Formula; Symmetry; Case; expt.; Theory; Result
NdCuO2; R-3m; compare: mixture; -; LDA against the same mixture; energy in LDA above the mixture of its competing phases 75 meV per atom
La3W2N6; I4/mmm; He_i center; -; r²SCAN; "binding energy of one added He atom -1.23 eV; volume that one added He atom takes up 2.8 Å³; change of the cell's net moment with one He atom added 0.00 μB"
ThTeF2; Pmc21; -; -; r2SCAN+D4; calculated least direct gap 0.99 eV
TiNiSb; F-43m; -; -; r²SCAN; "largest atomic moment 0.45 μB; magnetisation 0.00 T; size of the spin polarisation at Fermi level 0.0 %; lead of parallel spins over the best other order -9 meV per magnetic atom"
WS2, doped with 10^20.6 cm⁻³ Nb, grown at 800 °C with anion share 1; -; -; -; VASP (PBEsol with hybrid band edges); "log10 of the holes per cm³ 20.60; supersaturation 0.282 eV"
Ca2Ti2O5Cl2; I4/mmm; -; -; rev-vdW-DF2; formation energy -3.12 eV/atom
BaZnSbF; P4/nmm; -; -; HSE; calculated band gap 0.11 eV
ThN2H2; P21/c; -; ThN2H2 (R-3m): density = 7.01 g/cm³ (powder, X-ray density); r2SCAN+rVV10; "density 7.84 g/cm³; energy above competing phases 30 meV/atom; cohesive energy 5.19 eV/atom"
Be2InF7; P21; -; -; r2SCAN+rVV10; volume 13.5 Å³/atom
35 nm of Si with 3×10²⁰ cm⁻³ As on 1×10¹⁸ cm⁻³ B, after 0.05 s at 1200 °C; -; -; -; r2SCAN solubility by mass action in a pair-diffusion simulation; active dopant at the surface 16.2 10¹⁹ cm⁻³
Ti4Ni2Cu2Hg3; I4/mmm; -; -; r²SCAN; formation energy -0.13 eV/atom
tritantalum pentanitride(023) surface; Cmcm; -; -; r2SCAN+rVV10; surface energy 1.51 J/m2
Cs8Sb2O9; P-1; -; -; r²SCAN; calculated band gap 1.39 eV
ThInPo; P-3m1; -; -; r²SCAN; magnetic moment 0.00 μB/atom
PtAlSi; F-43m; -; -; r²SCAN; formation energy -0.80 eV/atom
TiPS; Immm; -; -; GGA-PBE; "density 3.97 g/cm³; energy above competing phases 11 meV/atom; cohesive energy 5.02 eV/atom; states at Fermi level 0.13 per eV per atom"
ordered Ba0.5Ca0.5Te; R-3m; -; -; HSE; calculated band gap 2.15 eV
Li2PdCl6; P-31m; (0001) surface; -; r2SCAN+rVV10; "semilocal ionisation energy 8.09 eV; semilocal electron affinity 6.31 eV"
alpha-strontium monouranate; -; element: O, temperature: 1200, vacancies: 2; -; PET-OMat corrected by r2SCAN, by classical dynamics; "log10 of O's tracer diffusion coefficient (or its upper limit) at 1200 K with 2% of its sites empty, in dynamics under a potential corrected by DFT -5.68 cm²/s; log ionic conductivity of O (or its upper limit) at 1200 K with 2% of its sites empty 0.31 log₁₀ of S/cm"
Er5Pt3(10-12) surface; P63/mcm; -; -; r²SCAN; work function 3.26 eV
Cs3AlTe3; P21/c; -; -; HSE; calculated band gap 3.07 eV
GaSb incorporating 40% AlSb and 10^20.52 zinc atoms per cm³, grown at 700 °C with anion share 0.6 under a hydrogen pressure of 10^−3 bar and subsequently heat-treated at 350 °C; -; -; -; our DFT code (r2SCAN); "acceptor level 0.0198 eV; log10 of the solubility per cm³ 20.67"
Ag(100)|NiO|MgO at −0.95% strain; -; -; -; our DFT code (PBE); "work function 3.56 eV; ordering energy 146 meV; film's stress 0.427 N/m; work of separation 0.852 J/m²"
KAg2Cu3S3; Cmcm; -; -; r²SCAN; calculated least direct gap 0.45 eV